Computed values

RbLiN2H4S2O6 (P-1) by r²SCAN => electron DOS effective mass 0.55 m₀, 300 K effective density of conduction-band states NC 1e+19 per cm³, ΔE to next CB 1.30 eV, hole effective mass mh* 27 m₀, density-of-states mass md* for holes 12 m₀, Nv at 300 K 1e+21 per cm³
AuSb2P (Pmm2, No. 25) by r²SCAN => computed band-gap energy 0.00 eV
SnRuMnNb (F-43m, No. 216) by r²SCAN => net spin moment 0.00 μB per atom
RbK3Zn2Sn2 (Pm) by r²SCAN => distance between the nearest zinc and tin atoms 2.59 Å, distance between the nearest potassium and tin atoms 3.69 Å, K–K nearest-neighbor distance 3.72 Å, distance between the nearest rubidium and potassium atoms 3.72 Å